clean W(110), reaction [C4H9S]* + Mo(PhEt)2 → [C4H9S]Mo(PhEt)* + PhEt (Mo(PhEt)2 = bis(ethylbenzene)molybdenum) at a full inhibitor layer of butanethiol (bound by BuSH → C4H9S* + ½ H2; 6.1 per nm²), less one molecule per cell,, lateral cell area 1.48 nm², under 10 Pa of gas by transition-state theory on optB88-vdW//r²SCAN+rVV10 (remark: not checked against measurements; a structure isn't fully relaxed; from a constrained structure, not a true saddle; the final products' energy is unknown; the reference layer relaxed to a lower form; with estimated vibrations) → log10 of the net rate per site in s⁻¹, ignoring competing reactions (150 °C) -58.7, log10 of the net rate per site in s⁻¹, ignoring competing reactions (250 °C) -48.1, log10 of the net rate per site in s⁻¹, ignoring competing reactions (350 °C) -40.8
bare Mo(110), reaction Ta(NtBu)(NMe2)3 → Ta(NtBu)(NMe2)2* + NMe2* (Ta(NtBu)(NMe2)3 = (tert-butylimido)tris(dimethylamido)tantalum) at a full inhibitor layer of aniline (bound by aniline → C6H6N* + ½ H2; 2.6 per nm²), less one molecule per cell,, 1.54 nm² cell, gas at 10 Pa by transition-state theory on rev-vdW-DF2//r²SCAN+rVV10 (remark: not checked against measurements; from a constrained structure, not a true saddle; its electronic state is in doubt; the product can fall back, so it assumes a further step that takes 1 s; with estimated vibrations) → log10 of the net rate per site in s⁻¹, ignoring competing reactions (150 °C) -2.7, log10 of the net rate per site in s⁻¹, ignoring competing reactions (250 °C) -5.7, log10 of the net rate per site in s⁻¹, ignoring competing reactions (350 °C) -7.8